Computed values

antifluorite Mg$_{2}$Ge (space group Fm$\bar{3}$m), point defect S$_\text{Ge}$, 12.5% S doping; r2SCAN meta-GGA (remark: doubtful: the moment doesn't fit the electron count, so bands are partly filled on this k-mesh); total magnetic moment per cell: 0.738 μB; largest single-site spin moment (m$_{max}$): 0.021 μB
CoPt, (001) film, about 7 Å thick, with Pd for the outermost Pt; HSE06 hybrid DFT; work function: 5.01 eV
BaMg$_{3}$La$_{2}$ (space group P4/mmm); DFT (PBEsol); formation energy per atom: -0.07 eV atom⁻¹
HfNi$_{3}$Zn$_{2}$ (space group P$\bar{3}$m1); PET-OMat-S (machine-learned potential); volume: 13.3 Å³/atom
Ga$_{2}$Al$_{6}$As$_{5}$Sb$_{3}$ (space group Cm), point defect V$_\text{Sb}^{0}$ (site 2 of 3), 48-atom supercell, elemental reference states; TM (remark: doubtful: it includes the strain energy of another functional's geometry); formation energy: 2.68 eV
RuCo$_{2}$Ag (space group P3m1), (11$\bar{2}$0) surface plane, 5.3 Å thick film; r2SCAN+rVV10; work function: 4.40 eV
BaSrAl2 (space group Cmcm), (110) surface, 13.1 Å film; WC; work function: 2.70 eV
Pb3SeTe2 (space group Pmmn), (100) surface, 6.7 Å film; DFT-LDA (remark: doubtful: it includes the strain energy of another functional's geometry); surface energy σ: 0.69 J/m²
TiHf2TaSe8 (space group P2/m); optB88-vdW; D(E) averaged from about 0.4 eV below to about 0.4 eV above E$_{F}$: 0.376 states/eV per atom
Ba2Si (space group Pnma), (001) surface, 19.9 Å film; r2SCAN meta-GGA; surface energy σ: 0.45 J/m²
La2ScZn3Ga4 (space group C222), Au substituting for Zn (4-fold site), 1 in 9; r2SCAN meta-GGA; substitutional energy: -0.77 eV
Sr$_{3}$RuC$_{4}$ (space group C2/m), (010) surface plane, 3.7 Å thick film; DFT (PBEsol); VBM depth below vacuum: 1.99 eV
SrAg$_{2}$Te$_{2}$ (space group C2/c), (001) surface plane, 10.1 Å thick film; HISS; computed minimum direct band gap: 2.640 eV
Ba$_{2}$Rh (space group P4$_{2}$/mnm), (100) surface plane, 10.7 Å thick film; r2SCAN meta-GGA; surface energy σ: 0.41 J/m²
TbAg2Si2 (space group I4/mmm, No. 139); HSE06 hybrid DFT; magnetization M: 1.21 μ_B/atom
BaSrCu$_{2}$Si$_{2}$, (11$\bar{2}$0)-oriented film, with a thickness of about 8 Å; HSEsol+SOC; computed bandgap: 0.00 eV
InGa$_{5}$Al$_{4}$P$_{6}$Sb$_{4}$ (space group Cm); SG4; formation energy per atom: -0.17 eV atom⁻¹
SrAl$_{2}$TiO$_{6}$ (space group C2/c), (100) surface plane, 7.8 Å thick film; HSE06 hybrid DFT (remark: doubtful: it includes the strain energy of another functional's geometry); surface energy σ: 0.48 J/m²
InAl$_{3}$P$_{2}$Sb$_{2}$ (space group R3m); r2SCAN+SOC; m$_{h}$* (harmonic average over directions): 0.229 m_0
MAX-phase V$_{2}$GaC, point defect Zr$_\text{Ga}$, 1 of 8 replaced; r2SCAN+SOC; D(E) averaged from about 0.4 eV below to about 0.4 eV above E$_{F}$: 0.576 states/eV per atom
Ti$_{2}$NbTa$_{2}$C$_{5}$ (space group R$\bar{3}$m), point defect V$_\text{Ta}^{0}$, 40-atom supercell, elemental reference states; PET-MAD-S 1.6 (machine-learned potential); formation energy: 5.64 eV
Ti$_{3}$VC$_{2}$N$_{2}$ (space group Cm), (010) surface plane, 4.5 Å thick film; MACE-MPA-0 (machine-learned potential); surface energy σ: 3.12 J/m²
Au$_{3}$Ag$_{2}$ (space group I4/mmm); rMS-RPBEl (remark: doubtful); D(E) averaged from about 0.2 eV below to about 0.2 eV above E$_{F}$: 0.302 states/eV per atom
half-Heusler ZrPdGe, (110) surface plane, 6.5 Å thick film; mTASK; work function: 3.35 eV